formula	system	method	remark	lowest eigenvalue of the in-plane strain tensor of the electrode matched to the film (tension positive) [%]	max. principal electrode strain for lattice matching to the film (tensile > 0) [%]
MFM capacitor at V = 0 (film: Pca21 Hf$_{0.5}$Zr$_{0.5}$O$_2$ (001), both electrodes: IrO$_2$ (100) with O termination)	6 cation planes thick, ordered alloy, rutile IrO2 strained to fit the film, abrupt single-domain model, polarization counted from cubic fluorite	r2SCAN+rVV10	not checked against measurements	-4.7	-2.9
metal–ferroelectric–metal stack (P4mm BaTiO$_3$ (001) film, IrO$_2$ (110) electrodes with O termination, short-circuited)	11 cation planes thick, ending in BaO, rutile IrO2 strained to fit the film, single domain	r2SCAN+rVV10	not checked against measurements	-1.3	-1.3
short-circuited capacitor of (100)-oriented tetragonal HfO$_2$ (space group P42/nmc) with (110)-oriented platinum electrodes	8 cation planes, film clamped to the polar phase's lattice, pseudocubic indices, fourfold axis in-plane along the polar phase's long axis, fcc Pt strained to the film, abrupt single-domain model	r2SCAN+rVV10	not checked against measurements	-6.2	-4.5
MFM capacitor of tetragonal (P4mm) PbZr$_{0.5}$Ti$_{0.5}$O$_3$ (001) with its Ni-terminated NiAl(001) top and bottom electrodes shorted	17 cation planes thick, ending in PbO, ordered alloy, CsCl-type NiAl strained to fit the film, abrupt single-domain model	r2SCAN+rVV10	not checked against measurements	-1.3	-1.3
a shorted capacitor of wurtzite Al0.86Sc0.14N (0001) between Al(111) electrodes	8 cation planes thick, ordered alloy with zigzag chains of the rarer cation, fcc Al strained to fit the film, abrupt single-domain model	r2SCAN+rVV10	not checked against measurements	-0.9	-0.6
short-circuited TiB$_2$(0001)/Ga$_{0.67}$Sc$_{0.33}$N(0001)/TiB$_2$(0001) capacitor with a wurtzite film and B-terminated electrodes	8 cation planes, zigzag-chain ordered alloy of the minority cation, AlB$_2$-type TiB$_2$ clamped to the film's in-plane lattice parameter, single-domain film	r2SCAN+rVV10	not checked against measurements	-5.3	-5.3